Simulation summary

Q: What does LC-ωPBE give for a C dangling bond (backed by three C, a C on a Si site of the top layer) near the interface of SiO2 on the polar faces of 4H-SiC (model 4) (0.9 Å into the 4H-SiC from interface 1, the Si face, (0001), of 4H-SiC against SiO2, total charge 0, reaction: C• + HCl → C-Cl + H) (remark: one path at one site in one model; not checked against measurements)?
A: The ETS − EIS is 1.45 eV, the activation energy of the reverse reaction is 0.39 eV and the ΔE_rxn is 1.06 eV.

Q: What does r²SCAN+rVV10 give for Si dangling bond back-bonded to two Si and one O near the interface of the HfO2/SiO2/Si(001) stack (0.5 Å into the Si from interface 4, the lower (001) face of Si against SiO2, total charge 0, reaction: Si-H + HCl → Si-Cl + H2) (remark: one path at one site in one model; not checked against measurements)?
A: The ETS − EIS is 0.93 eV, the activation energy of the reverse reaction is 1.22 eV and the ΔE_rxn is -0.29 eV.

Q: What does HISS give for regular O atom near the a-Al2O3/a-InGaZnO4 interface (2.0 Å into the amorphous Al2O3 from interface 1, total charge +1, reaction: O-H → H on another O, sought towards the channel's middle) (remark: one path at one site in one model; not checked against measurements)?
A: The ETS − EIS is 0.15 eV, the activation energy of the reverse reaction is 0.48 eV and the ΔE_rxn is -0.32 eV.

Q: What does RPBE give for a Si dangling bond (backed by three Si, a model of the Pb1 centre) near the interface of interface between SiO2 and Si(001) (0.6 Å into the Si from interface 2, total charge 0, reaction: Si-H → bare Si + H in a nearby bond) (remark: one path at one site in one model; the same calculation in HSE06 missed its lab check)?
A: The ETS − EIS is 2.42 eV, the activation energy of the reverse reaction is 0.59 eV and the ΔE_rxn is 1.83 eV.

Q: What does RPBE give for an O vacancy near the interface of amorphous SiO2 on amorphous InGaZnO4 (5.9 Å into the amorphous SiO2 from interface 2, total charge 0, reaction: Si-Si + HF → Si-F + H-Si) (remark: one path at one site in one model; may include a change elsewhere in the stack; the reactants have a lower arrangement; not checked against measurements)?
A: The ETS − EIS is 1.73 eV and the ΔE_rxn is 0.11 eV.

Q: What does HSE give for a Si dangling bond (backed by two Si and one Ge, a centre of the Pb family) near the interface of SiO2/Si0.75Ge0.25(001) strained to Si (0.9 Å into the Si0.75Ge0.25 from interface 1, total charge -1, reaction: Si-H → H in one of that atom's back bonds) (remark: one path at one site in one model; a carrier stays in the bands, so the reacting atoms have another charge; this method missed its lab check)?
A: The ETS − EIS is 1.77 eV, the activation energy of the reverse reaction is 0.07 eV and the ΔE_rxn is 1.71 eV.

Task: estimate the HSE result for regular Zn-O bond near the a-Al2O3/a-InGa3Zn2O8 interface (0.5 Å into the amorphous InGa3Zn2O8 from interface 2, total charge 0, reaction: Zn-O + H2 → Zn-H + H-O) (remark: one path at one site in one model; the H2 is bound to the site; the start is hardly a minimum; not checked against measurements).
Answer: ETS − EIS 0.01 eV and ΔE_rxn -0.25 eV

Q: What does LC-ωPBE give for an As dangling bond (backed by one Al, one Ga and one In) near the interface of Al2O3 on As-terminated In0.5Ga0.5As(001) (1.0 Å into the In0.5Ga0.5As from interface 2, the lower As-terminated (001) face of In0.5Ga0.5As against Al2O3, total charge 0, reaction: As• + H2 → As-H + H) (remark: one path at one site in one model; the dangling bond's spin starts on another atom; the released atom ends up bonded, not free; not checked against measurements)?
A: The ETS − EIS is 1.09 eV, the activation energy of the reverse reaction is 0.56 eV and the ΔE_rxn is 0.53 eV.

Q: What does r²SCAN give for a Ga dangling bond (backed by three As) near the interface of HfO2 on GaAs(110) (1.0 Å into the GaAs from interface 1, the upper (110) face of GaAs against HfO2, total charge 0, reaction: Ga• + H2 → Ga-H + H) (remark: one path at one site in one model; the H2 is bound to the site; the released atom ends up bonded, not free; not checked against measurements)?
A: The ETS − EIS is 0.72 eV.

Task: estimate the LC-ωPBE result for a Ge dangling bond (backed by two Ge and one O) near the interface of GeO2 on Ge(001) (0.9 Å into the Ge from interface 1, total charge 0, reaction: Ge• + H2 → Ge-H + H) (remark: one path at one site in one model; the released atom ends up bonded, not free; not checked against measurements).
Answer: ETS − EIS 1.20 eV

Task: estimate the HISS result for an O vacancy near the interface of amorphous Al2O3 on amorphous In3GaZn2O8 (0.6 Å into the amorphous In3GaZn2O8 from interface 2, total charge +2, reaction: H in the O vacancy + H on a nearby anion → the vacancy + H2) (remark: one path at one site in one model; the reactants have a lower arrangement; not checked against measurements).
Answer: ETS − EIS 1.30 eV

Task: estimate the HISS result for a Si dangling bond (backed by two Ge and one O) near the interface of HfO2/SiO2 on Si0.75Ge0.25(001) strained to Si (0.4 Å into the Si0.75Ge0.25 from interface 4, the lower (001) face of Si0.75Ge0.25 against SiO2, total charge 0, reaction: Si• + H2 → Si-H + H) (remark: one path at one site in one model; the released atom ends up bonded, not free; the same calculation in HSE06 missed its lab check).
Answer: ETS − EIS 0.99 eV